Simulation summary

r²SCAN+rVV10 gives B2 PdAl (Pm-3m) a density of states within about 0.4 eV of the Fermi energy of 0.326 states/eV per atom.
DFT-LDA predicts that AgSbH$_{4}$F$_{2}$ (I4/mmm) has a density of states within about 0.4 eV of the Fermi energy of 0.088 states/eV per atom.
optB86b-vdW predicts that a hafnium substitutional on titanium in AlTi$_{2}$C MAX phase (1 in 16) has a density of states within about 0.4 eV of the Fermi energy of 0.402 states/eV per atom.
DFT (r2SCAN) predicts that a titanium substitutional on zirconium (next to 4 Hf and 8 Zr) in Zr$_{6}$HfMg (P4/mmm) (1 in 24) has a density of states within about 0.4 eV of the Fermi energy of 1.161 states/eV per atom.
MS0 gives Hf$_{5}$Te$_{4}$ (I4/m) a density of states within about 0.4 eV of the Fermi energy of 0.528 states/eV per atom.
HSE12s gives a neutral native hafnium interstitial in Nb$_{2}$Hf$_{2}$C$_{3}$ (P$\bar{1}$) (35-atom cell) a density of states within about 0.4 eV of the Fermi energy of 0.275 states/eV per atom.
DFT (r2SCAN) predicts that Mo$_{4}$WNb$_{2}$ (R3m) has a density of states within about 0.4 eV of the Fermi energy of 0.483 states/eV per atom.
optB88-vdW predicts that 2H-TaSe$_{2}$ has a density of states within about 0.4 eV of the Fermi energy of 0.664 states/eV per atom.
hybrid DFT (HSE06) predicts that Sn substituting for Si in Sr3Al2Si2 (Immm) (25% Sn) has a density of states within about 0.4 eV of the Fermi energy of 0.254 states/eV per atom.
hybrid DFT (HSE06) predicts that a potassium substitutional on barium (site 2 of 2) in Zr$_{2}$ScBa$_{3}$O$_{9}$ (P$\bar{3}$m1) (1 in 6) has a density of states within about 0.4 eV of the Fermi energy of 0.484 states/eV per atom.
r²SCAN-L predicts that a neutral titanium monovacancy (site 3 of 7) in Ti$_{7}$WSi$_{5}$Ge$_{3}$ (Pm) (32-atom cell) has a density of states within about 0.4 eV of the Fermi energy of 0.606 states/eV per atom.
WC gives Sr9In3O2 (P-3m1) a density of states within about 0.4 eV of the Fermi energy of 0.814 states/eV per atom.
hybrid DFT (HSE06) predicts that ZnNi$_{2}$Co$_{2}$Ti$_{3}$ (Cm) has a density of states within about 0.4 eV of the Fermi energy of 0.283 states/eV per atom, a spin polarisation of the electronic states near the Fermi level of 95.45 % and a maximum site-projected spin moment of 1.684 Bohr magnetons.
DFT (r2SCAN) predicts that a neutral gallium-on-zirconium antisite (8-fold site) in GaRu$_{4}$Zr$_{3}$ (P4/mmm) (32-atom cell) has a density of states within about 0.4 eV of the Fermi energy of 0.336 states/eV per atom.
hybrid DFT (HSE06) predicts that Cd$_{3}$La (P6$_{3}$/mmc) has a density of states within about 0.4 eV of the Fermi energy of 0.549 states/eV per atom.
DFT (r2SCAN) gives a neutral iron monovacancy (next to 6 Fe and 2 Pt) in PtFe$_{7}$ (Im$\bar{3}$m) (32-atom cell) a density of states within about 0.4 eV of the Fermi energy of 0.542 states/eV per atom, a spin polarisation of the electronic states near the Fermi level of -53.59 %, a total spin moment per cell of 77.6 Bohr magnetons and a maximum site-projected spin moment of 3.032 Bohr magnetons.